First-principles data

According to PET-OMat-S (machine-learned potential), LuOs2Al2B [P4/mmm, no. 123] (remark: without LO-TO splitting) has a maximum zone-center phonon frequency (no LO-TO splitting) of 643 cm^-1.